[PBEsol on r2SCAN geometries] Rh atom inserted into amorphous Ta₄N, largest-void insertion with ionic relaxation, mean of the per-site values (remark: the same calculation in r2SCAN missed its lab check; a learned potential made the glass; single hops understate the barrier to diffusion): min Em (single hop) = 2.26 eV, solution energy at the saddle point of the lowest-barrier hop, relative to bulk Rh = 1.16 eV
[r2SCAN meta-GGA] Ti atom inserted into amorphous W₄N, largest-void insertion with ionic relaxation, mean of the per-site values (remark: this method missed its lab check; a learned potential made the glass; other atoms move most in some hops; some hops don't start from their lowest state; some hops end in hardly any well; the glass settled further at some sites; single hops understate the barrier to diffusion): min Em (single hop) = 1.87 eV, solution energy at the saddle point of the lowest-barrier hop, relative to bulk Ti = 1.59 eV
[r2SCAN meta-GGA] an extra Al atom in amorphous Ta4N, relaxed from the largest voids, mean over sites (remark: this method missed its lab check; a learned potential made the glass; single hops understate the barrier to diffusion): min Em (single hop) = 2.12 eV, solution energy at the saddle point of the lowest-barrier hop, relative to bulk Al = 1.71 eV
[RPBE on r2SCAN geometries] Ti atom inserted into amorphous W₂N, largest-void insertion with ionic relaxation, mean of the per-site values (remark: the same calculation in r2SCAN missed its lab check; a learned potential made the glass; other atoms move most in some hops; the glass settled further at some sites; a lower path may be missing; single hops understate the barrier to diffusion): min Em (single hop) = 1.78 eV, solution energy at the saddle point of the lowest-barrier hop, relative to bulk Ti = 0.30 eV
[PBEsol on r2SCAN geometries] P atom inserted into amorphous Ta₂N, largest-void insertion with ionic relaxation, mean of the per-site values (remark: the same calculation in r2SCAN missed its lab check; a learned potential made the glass; the glass settled further at some sites; other atoms move most in some hops; single hops understate the barrier to diffusion): min Em (single hop) = 2.07 eV, solution energy at the saddle point of the lowest-barrier hop, relative to bulk P = -0.08 eV
[r2SCAN meta-GGA] an extra La atom in amorphous WN, relaxed from the largest voids, mean over sites (remark: this method missed its lab check; a learned potential made the glass; a lower path may be missing; other atoms move most in some hops; some hops end in hardly any well; single hops understate the barrier to diffusion): min Em (single hop) = 3.04 eV, solution energy at the saddle point of the lowest-barrier hop, relative to bulk La = 1.56 eV
[RPBE on r2SCAN geometries] Al atom inserted into amorphous TaB₂, largest-void insertion with ionic relaxation, mean of the per-site values (remark: the same calculation in r2SCAN missed its lab check; a learned potential made the glass; other atoms move most in some hops; the glass settled further at some sites; single hops understate the barrier to diffusion): min Em (single hop) = 1.94 eV, solution energy at the saddle point of the lowest-barrier hop, relative to bulk Al = 2.45 eV
[RPBE on r2SCAN geometries] Pt atom inserted into amorphous Ti₄₂C₁₇N₄₁, largest-void insertion with ionic relaxation, mean of the per-site values (remark: the same calculation in r2SCAN missed its lab check; a learned potential made the glass; the glass settled further at some sites; some hops end in hardly any well; single hops understate the barrier to diffusion): min Em (single hop) = 0.97 eV, solution energy at the saddle point of the lowest-barrier hop, relative to bulk Pt = 1.60 eV
[RPBE on r2SCAN geometries] Ir atom inserted into amorphous TaB₂, largest-void insertion with ionic relaxation, mean of the per-site values (remark: the same calculation in r2SCAN missed its lab check; a learned potential made the glass; other atoms move most in some hops; single hops understate the barrier to diffusion): min Em (single hop) = 1.72 eV, solution energy at the saddle point of the lowest-barrier hop, relative to bulk Ir = 1.94 eV
[RPBE on r2SCAN geometries] Au atom inserted into amorphous TaC, largest-void insertion with ionic relaxation, mean of the per-site values (remark: the same calculation in r2SCAN missed its lab check; a learned potential made the glass; the glass settled further at some sites; single hops understate the barrier to diffusion): min Em (single hop) = 1.38 eV, solution energy at the saddle point of the lowest-barrier hop, relative to bulk Au = 2.09 eV
[PBEsol on r2SCAN geometries] an extra Al atom in amorphous TiN, relaxed from the largest voids, mean over sites (remark: the same calculation in r2SCAN missed its lab check; a learned potential made the glass; the glass settled further at some sites; other atoms move most in some hops; some hops don't start from their lowest state; single hops understate the barrier to diffusion): min Em (single hop) = 1.54 eV, solution energy at the saddle point of the lowest-barrier hop, relative to bulk Al = 1.80 eV
[PBEsol on r2SCAN geometries] Mo atom inserted into amorphous WN, largest-void insertion with ionic relaxation, mean of the per-site values (remark: the same calculation in r2SCAN missed its lab check; a learned potential made the glass; a lower path may be missing; other atoms move most in some hops; single hops understate the barrier to diffusion): min Em (single hop) = 1.33 eV, solution energy at the saddle point of the lowest-barrier hop, relative to bulk Mo = 0.88 eV
[r2SCAN meta-GGA] Ru atom inserted into amorphous Ta₄₀W₃₅Si₂₅, largest-void insertion with ionic relaxation, mean of the per-site values (remark: this method missed its lab check; a learned potential made the glass; other atoms move most in some hops; the glass settled further at some sites; single hops understate the barrier to diffusion): min Em (single hop) = 1.38 eV, solution energy at the saddle point of the lowest-barrier hop, relative to bulk Ru = 1.31 eV
[RPBE on r2SCAN geometries] Ir atom inserted into amorphous Ta₃₉Al₁₄N₄₇, largest-void insertion with ionic relaxation, mean of the per-site values (remark: the same calculation in r2SCAN missed its lab check; a learned potential made the glass; the glass settled further at some sites; single hops understate the barrier to diffusion): min Em (single hop) = 1.38 eV, solution energy at the saddle point of the lowest-barrier hop, relative to bulk Ir = 2.20 eV
[RPBE on r2SCAN geometries] Ti atom inserted into amorphous Ti₄₂C₁₇N₄₁, largest-void insertion with ionic relaxation, mean of the per-site values (remark: the same calculation in r2SCAN missed its lab check; a learned potential made the glass; single hops understate the barrier to diffusion): min Em (single hop) = 1.34 eV, solution energy at the saddle point of the lowest-barrier hop, relative to bulk Ti = -0.35 eV
[r2SCAN meta-GGA] an extra Rh atom in amorphous W64B20N16, relaxed from the largest voids, mean over sites (remark: this method missed its lab check; a learned potential made the glass; single hops understate the barrier to diffusion): min Em (single hop) = 1.83 eV, solution energy at the saddle point of the lowest-barrier hop, relative to bulk Rh = 2.01 eV